With DFT-LDA, we obtain for BaSr2Cu3O6 (C2/m) (remark: doubtful: it includes the strain energy of another functional's geometry) a formation energy of -2.0 eV per atom.
Calculations on Ca3MgPBiI2 (Pm, no. 6) with PET-MAD-S 1.6+D3(BJ) (machine-learned potential) yield a formation energy of -1.4 eV per atom.
With SCAN+rVV10, we obtain for In2Ga2AsP3 (C2, no. 5) a formation energy of -0.4 eV per atom.
With DFT (PBEsol), we obtain for In3AlSb2As2 (R3m, no. 160) a formation energy of -0.1 eV per atom.
Calculations on sodium magnesium gold fluoride (NaMgAuF6) (P312, no. 149) with r2SCAN meta-GGA yield a formation energy of -2.3 eV per atom.
With DFT-LDA, we obtain for rubidium potassium sodium antimonide (RbK3Na2Sb2) (P3m1, no. 156) a formation energy of -0.5 eV per atom.
Calculations on HgBe2S2Te (P3m1, no. 156) with PET-MAD-S 1.6 (machine-learned potential) yield a formation energy of -0.6 eV per atom.
With DFT-LDA, we obtain for Heusler MgNi2In a formation energy of -0.2 eV per atom.